Simulation summary

Ge3Si3N8 (Pm)
functional: r2SCAN meta-GGA
hole eff. mass (directional harmonic avg.): 1.291 m0

Y2TaAsO8 (Cm)
functional: r2SCAN meta-GGA
remark: doubtful
hole eff. mass (directional harmonic avg.): 3.129 m0

RbLiMgF4 (P4/mmm)
functional: DFT-LDA
remark: doubtful
hole eff. mass (directional harmonic avg.): 3.284 m0

MgLa2O4 (I4/mmm), +0.8% biaxial strain in the (001) plane
functional: DFT (PBE)
remark: doubtful
hole eff. mass (directional harmonic avg.): 2.323 m0

Sn2GeSiO8 (Imm2), -2.4% biaxial strain in the (001) plane
functional: DFT (PBE)
hole eff. mass (directional harmonic avg.): 1.366 m0
strain energy: 12.37 meV atom⁻¹
direction-averaged in-plane stress σip (positive for tension): -7.723 GPa

CdZnTe2 (P3m1), +1.5% biaxial strain in the (0001) plane
functional: PBE+D3(BJ)
hole eff. mass (directional harmonic avg.): 0.193 m0
strain energy: 3.492 meV atom⁻¹
direction-averaged in-plane stress σip (positive for tension): 1.178 GPa

Lu3InN4 (I4/mmm)
functional: DFT (PBEsol)
hole eff. mass (directional harmonic avg.): 0.287 m0

Mo2SeS3, 2D sheet, -1.6% uniaxial strain along a shortest lattice vector
functional: DFT (PBEsol)
hole eff. mass (directional harmonic avg.): 0.611 m0
strain energy: 3.319 meV atom⁻¹
uniaxial membrane stress (negative in compression): -2.199 N/m